According to AM05, GaAl2B2Sb5 (R3m) (-0.5% uniaxial strain along [0001]) has a calculated energy band gap of 0.00 eV.